Calculated properties

an isolated slab with 5 metal-atom layers built from bulk P21/c ZrO$_2$ in the (100) orientation (zero adsorbate coverage) was studied in r2SCAN+rVV10 (remark: not checked against measurements; the k-mesh can miss a band edge), where its electron affinity from the bulk band edge for the surface with the higher vacuum level equals 3.63 eV and its electron affinity (EA) based on the bulk conduction band edge, on the side where the vacuum level is lower equals 3.36 eV.

Within a collision-limit estimate on r2SCAN-D4//PBE0-D3(BJ), the gas-phase reaction ZnMeBr → ZnBr + Me (remark: not checked against measurements) is found to have a log10 k$_∞$ (s⁻¹), upper bound, 200 °C of -14.0, a log10 k$_∞$ (s⁻¹), upper bound, 300 °C of -8.5 and a log10 k$_∞$ (s⁻¹), upper bound, 400 °C of -4.5.

A Ge substitutional on N in wurtzite GaN (spin state with total moment 2 μB for defect charge +1 and 1 μB for defect charge 0) was studied in HSE06 + one-dimensional multiphonon theory (remark: from an extrapolated curve; such values missed their lab check badly, and real capture can be far faster), where its direct multiphonon hole capture cross-section at room temperature, charge state 0 equals 1.3e-17 cm², its direct multiphonon hole capture cross-section at 150 K, charge state 0 equals 7e-18 cm², its direct multiphonon hole capture cross-section at 450 K, charge state 0 equals 3.2e-17 cm², its direct multiphonon rate coefficient for hole capture at room temperature into the defect with initial charge q = 0 equals 1.3e-10 cm³/s and its thermal activation energy of σ$_p$ near 300 K, hole capture by the defect in charge state 0 equals 0.04 eV.

F at the Σ3 (112) coherent twin (symmetric tilt about [1$\bar{1}$0]) in bcc Mo (boundary loaded with 1.37 solute atoms per nm²) was studied in RPBE (remark: the same calculation in r2SCAN missed its lab check), where its strongest-binding-site segregation energy, relative to the most stable site in bulk Mo (negative if bound) equals -0.67 eV.

Within r2SCAN+rVV10//rev-vdW-DF2, MoOCl$_2$ on Si-terminated Mo$_3$Si(110) (remark: the same calculation in rev-vdW-DF2 missed its lab check on binding energies; some starts fell apart, so it may be short-lived) is found to have a Gibbs adsorption energy within the harmonic approximation at 200 °C and 10 Pa of -2.28 eV, a Gibbs adsorption energy within the harmonic approximation at 300 °C and 10 Pa of -1.98 eV and a Gibbs adsorption energy within the harmonic approximation at 400 °C and 10 Pa of -1.68 eV.

Within r2SCAN+rVV10, the reaction N-H* + AlMe2(OiPr) → N-AlMe(OiPr)* + CH4 (first ligand exchange) on (101)-oriented SiO$_2$ in the α-cristobalite phase with a surface NH$_2$ concentration of 4.9/nm² (surface cell area 1.63 nm²) (remark: not checked against measurements; the surface is metastable, as it has a lower form) is found to have an energy of adsorption before reaction, with negative values for bound states of -1.66 eV, a reaction energy from separated reactants to separated products of -2.28 eV, a ΔE$_{rxn}$ from the separated reactants to the separated products, at the most favourable site found of -2.39 eV, a reaction energy excluding product desorption (separated reactants to adsorbed products) of -2.43 eV and an energy required to desorb the gaseous product of 0.15 eV.

Within r2SCAN ΔSCF on r2SCAN+rVV10 geometries, a Si atom (in C5H15N2Si; bonded to 2 N and C, and to N of the surface) of the adsorbed product of the step N-H* + SiMe2(NMe2)2 → N-SiMe(NMe2)2* + CH4 on β-Si$_3$N$_4$(0001) surface with 6.0 NH$_2$ and 6.0 NH groups per nm² (surface coverage 0.67 nm⁻²) (remark: not checked against measurements; the product may have lower forms) is found to have a ΔBE(Si 2p3/2) relative to Si bound to 2 N and 2 C in BDMADMS vapor of -0.91 eV, an initial-state part of the Si 2p3/2 shift (relative to Si bonded to 2 N and 2 C in gaseous SiMe2(NMe2)2) of 0.01 eV and a final-state (screening) part of the Si 2p3/2 shift (relative to Si bonded to 2 N and 2 C in gaseous SiMe2(NMe2)2) of -0.92 eV.

Within HSE06 ΔSCF on r2SCAN+rVV10 geometries, an N atom (in C9H24HfN3; bonded to 2 C and Hf; one of 3 alike) of the adsorbed product of the step N-H* + Hf(NEtMe)4 → N-Hf(NEtMe)3* + HNEtMe on Si(100)(2×1) with 0.5 ML NH$_2$ and 0.5 ML H paired on each dimer, with NH$_2$ confined to one side of the row (surface coverage 0.85 nm⁻²) (remark: its lab check passed, but had no case like this; the product may have lower forms) is found to have a N 1s BE (vs. E$_{vac}$ of the adsorbate-free surface, one-point calibration to experiment) of 401.49 eV.

Within PBEsol ΔSCF on r2SCAN+rVV10 geometries, a C atom (in C9H9O3Ru; bonded to 3 H and C) of the adsorbed product of the step Ru(dmbd)(CO)3 → C9H9O3Ru* + H* (Ru(dmbd)(CO)3 dissociates at a C-H bond of one of the diene's methyls; dmbd = 2,3-dimethylbutadiene) on pristine Pt(111) (surface coverage 0.94 nm⁻²) (remark: not checked against measurements; the program warned about the relaxation's electronic state; the product may have lower forms) is found to have a core-level C 1s binding-energy shift (relative to C bonded to 3 H and C in gaseous Ru(dmbd)(CO)3, after adding the adsorbate-free surface's work function) of -1.08 eV.

Within ωB97M-V//ωB97X-D3(BJ), loss of H⁻ from gaseous ZrHF$_3$⁻ to give ZrF$_3$ (remark: not checked against measurements) is found to have a fragmentation energy at 0 K of 2.93 eV.

Within HSE06 on r2SCAN geometries, an In atom (with a share of the trapped electrons; neighbours O at 2.17, 2.22 and 2.23 Å; nearest metal Zn at 2.58 Å; 1.42 Å from the defect) at an O vacancy holding one H (charge -1; as H on metal; the missing O was bonded to 1 In and 3 Zn; nearest metals In at 1.4 Å, Zn at 2.2 Å, Zn at 2.4 Å, Zn at 3.0 Å and In at 3.2 Å) in InGaZnO$_4$ in the amorphous phase (remark: such values missed their lab check, which had only other elements; a learned potential made the glass; metals trap two of the electrons, and in HSE06 such forms are almost never as stable as charge +1; includes a lasting rearrangement of the glass) is found to have a ¹¹⁵In C_Q of -297 MHz and an asymmetry parameter η of the electric field gradient tensor of 0.45.

Within B2GP-PLYP-D3(BJ)//ωB97X-D3(BJ), the gas-phase dissociation B(SiH3)Cl2 → BCl2 + SiH3 (remark: not checked against measurements) is found to have a BDE at 0 K of 3.62 eV.